Calculations on silicon-site magnesium next to a fluorine interstitial in 4H-SiC (P6₃mc, #186) (polytype: 4H, charge: -1, symmetry: C1 (almost Cs)) with r²SCAN (remark: the structure changed as it relaxed; further local modes may be missing) yield a bond length r(F–C) in the defect centre of 1.430 Å, a bond length r(Mg–F) in the defect centre of 1.772 Å and a total magnetic moment (spin contribution) of 0 Bohr magnetons.
With r²SCAN+rVV10, we obtain for an F atom (bonded to C; one of 2 alike) of intact adsorbed CF2 on bare alpha-Al₂O₃ (0001) (areal coverage of 0.73 per square nanometer) (remark: at best metastable, as a reacted form is lower) a F–C bond length of 1.30 Å and a height h above the top non-H atom of the adsorbate-free slab of 2.3 Å.
Calculations on an F atom (bonded to C; one of 6 alike) of intact adsorbed hexafluoroacetylacetone (enol) on HfO₂ (amorphous, 6.7 surface F per nm²) (areal coverage of 0.84 per square nanometer) with r²SCAN+rVV10 (remark: one small patch, and a learned potential made the glass; the surface is metastable, as it has a lower form; a bond of the surface opens) yield a F–C bond length of 1.33 Å and a height h above the top non-H atom of the adsorbate-free slab of 0.3 Å.